First-principles data

## bare Cu(110) surface, ordered monolayer of the amine C8H19N (R-NH2 → RNH2*, R = octyl), 4.46 molecules/nm², 2 per cell
BEEF-vdW on rev-vdW-DF2 geometries results
remark: this kind of calculation missed its lab check; such changes were mostly too negative; a thicker slab binds a little more weakly
work function change upon coating: -2.51 eV

## bare Ag(111) surface, ordered monolayer of the alcohol C10H5F17O (R-OH → RO* + ½ H2, R = 1H,1H,2H,2H-perfluorodecyl), 3.47 molecules/nm², 1 per cell
optB88-vdW on rev-vdW-DF2 geometries results
remark: this kind of calculation missed its lab check; such changes were mostly too negative; noisy by about 0.05 eV
work function change upon coating: 1.29 eV

## clean GaN(10-10) surface, ordered monolayer of the carboxylic acid C8H8O2 (R-COOH → RCOO* + H*, R = benzyl, H* on a surface anion), 4.06 molecules/nm², 2 per cell
rev-vdW-DF2 results
remark: this kind of calculation missed its lab check; such changes were mostly too negative
ΔWF upon coating (vacuum-level offset, band bending not included): -0.81 eV